DFT results

With PBEsol, we obtain for P substituting for N (next to 1 Li, 1 Nb and 4 Sc) in LiSc2NbN4 (Fmm2) (1 in 16) a substitutional energy of 3.64 eV. With HSE06, we obtain for a Ge-on-Sb substitution in Ba$_{2}$Au$_{4}$Ga$_{3}$Sb (P$\bar{4}$m2, no. 115) (1 in 4) a substitutional energy of 0.32 eV.